hexagonal SmPt2Zn3 (No. 191) by RPBE (remark: −1.88 eV on another face) => DFT-RPBE adsorption energy E_ads of O -2.34 eV
tetragonal Fe4Co5(110) (No. 139) by RPBE => DFT-RPBE adsorption energy E_ads of O -0.357 eV
PrAgAs2 (Pnma), (411) surface, slab: large by RPBE => DFT-RPBE adsorption energy E_ads of O 0.129 eV
hexagonal LaScGe3(0001) (No. 194) by RPBE => DFT-RPBE adsorption energy E_ads of O -1.716 eV
hexagonal V4GaSnC2(0001) (No. 187) by RPBE => DFT-RPBE adsorption energy E_ads of O -1.027 eV
orthorhombic BaCu3O4(001) (No. 65) by RPBE (remark: relaxed again to a volume 9% larger than its try's) => DFT-RPBE adsorption energy E_ads of O 1.71 eV, RPBE E_ad(OH) -0.06 eV, ΔE_O* − ΔE_OH* from RPBE 1.77 eV
Zr4AlN2 (P63/mmc), (0001) surface, slab: large by RPBE => DFT-RPBE adsorption energy E_ads of O -3.148 eV
orthorhombic Y3Pd2Ag3 (No. 63), slab: large by RPBE => DFT-RPBE adsorption energy E_ads of O -2.427 eV
Nb3Al2N (P4132), (110) surface, slab: large by RPBE => DFT-RPBE adsorption energy E_ads of O -1.955 eV
cubic MgRh2Ge(110) (No. 225) by RPBE => DFT-RPBE adsorption energy E_ads of O 0.62 eV, DFT-RPBE adsorption energy E_ads of N 0.73 eV, nitrogen adsorption energy minus oxygen adsorption energy calculated with the RPBE functional 0.114 eV
Ca2CuAg (Amm2), (111) surface by RPBE => DFT-RPBE adsorption energy E_ads of O -1.44 eV
orthorhombic MoAl2(010) (No. 63) by RPBE => DFT-RPBE adsorption energy E_ads of O -0.30 eV, DFT-RPBE adsorption energy E_ads of C 1.81 eV, carbon adsorption energy minus oxygen adsorption energy calculated with the RPBE functional 2.11 eV
Cu3Ti-type Cu3Sn(001) by RPBE => DFT-RPBE adsorption energy E_ads of O 1.19 eV, RPBE E_ad(CO) -0.36 eV, ΔE_O* − ΔE_CO* from RPBE 1.55 eV
orthorhombic LaNd2Co(010) (No. 62) by RPBE => DFT-RPBE adsorption energy E_ads of O -2.72 eV
Mo3Te4 (R-3), (10-11) surface by RPBE => DFT-RPBE adsorption energy E_ads of O 0.55 eV, DFT-RPBE adsorption energy E_ads of C 3.71 eV, carbon adsorption energy minus oxygen adsorption energy calculated with the RPBE functional 3.16 eV
monoclinic CuSn2As3(010) (No. 9) by RPBE (remark: relaxed again to a volume 9% larger than its try's) => DFT-RPBE adsorption energy E_ads of O 1.21 eV, RPBE E_ad(CO) -0.37 eV, ΔE_O* − ΔE_CO* from RPBE 1.58 eV